{"compound": "Ti3TaSn2", "space_group": "P-3m1", "system": "(10-10) surface, 8.1 Å film", "method": "SevenNet-l3i5 (machine-learned potential)", "surface energy [J/m2]": 1.3}
{"compound": "In2Cu2Sn", "space_group": "C2/c", "system": "(001) surface, 8.6 Å film", "method": "DFT-HSE06", "remark": "doubtful: it includes the strain energy of another functional's geometry", "surface energy [J/m2]": 0.9}
{"compound": "InSn intermetallic", "space_group": "Pmmn, No. 59", "system": "(001) surface, 6.7-Å-thick slab", "method": "rev-vdW-DF2", "remark": "doubtful: it includes the strain energy of another functional's geometry", "surface energy [J/m2]": 0.4}
{"compound": "Ba2CuN2", "space_group": "I4/mmm", "system": "(100) surface, 4.0 Å film", "method": "DFT-PBEsol", "surface energy [J/m2]": 0.6}
{"compound": "Sc3Rh2Pt", "space_group": "P4/mmm", "system": "(101) surface, 9.1 Å film", "method": "r2SCAN+SOC", "remark": "doubtful: it includes the strain energy of another functional's geometry", "surface energy [J/m2]": 2.0}
{"compound": "Hf3Ti2C2N3", "space_group": "Imm2", "system": "(010) surface, 8.9 Å film", "method": "HSE12", "remark": "doubtful: it includes the strain energy of another functional's geometry", "surface energy [J/m2]": 1.6}
{"compound": "Y3FeAg intermetallic", "space_group": "P21/m, No. 11", "system": "(010) surface, 5.7-Å-thick slab", "method": "DFT-PBEsol", "surface energy [J/m2]": 1.1}
{"compound": "Mg2PbF6", "space_group": "P-31m", "system": "(10-11) surface, 10.3 Å film", "method": "MS1", "remark": "doubtful: it includes the strain energy of another functional's geometry", "surface energy [J/m2]": 0.5}
{"compound": "AuAg5", "space_group": "P-62m", "system": "(10-10) surface, 12.9 Å film", "method": "EAM (force field)", "surface energy [J/m2]": 1.0}
{"compound": "Nb4V2Mo3", "space_group": "P-3m1", "system": "(0001) surface, 16.3 Å film", "method": "PET-OMAD-S (machine-learned potential)", "surface energy [J/m2]": 3.0}
{"compound": "TiCu3Al2 intermetallic", "space_group": "P63/mmc, No. 194", "system": "(10-10) surface, 10.6-Å-thick slab", "method": "DFT-r2SCAN", "surface energy [J/m2]": 2.0}
{"compound": "rhodium silicide (Rh3Si)", "space_group": "I4/mcm, No. 140", "system": "(101) surface, 6.5-Å-thick slab", "method": "rev-vdW-DF2", "remark": "doubtful: it includes the strain energy of another functional's geometry", "surface energy [J/m2]": 2.3}
{"compound": "Rb3O4F(100) surface", "space_group": "I4/mmm, No. 139", "system": "8.1-Å-thick slab", "method": "SevenNet-0 (machine-learned potential)", "surface energy [J/m2]": 0.2}
{"compound": "HfZrAg intermetallic", "space_group": "I4mm, No. 107", "system": "(100) surface, 4.8-Å-thick slab", "method": "DFT-PBEsol", "surface energy [J/m2]": 1.9}
{"compound": "Hf2CoSn intermetallic", "space_group": "P21/m, No. 11", "system": "(100) surface, 16.3-Å-thick slab", "method": "optB88-vdW", "remark": "doubtful: it includes the strain energy of another functional's geometry", "surface energy [J/m2]": 1.4}
{"compound": "TaLaN2O(010) surface", "space_group": "Pbcm, No. 57", "system": "8.4-Å-thick slab", "method": "DFT-HSE06", "surface energy [J/m2]": 1.4}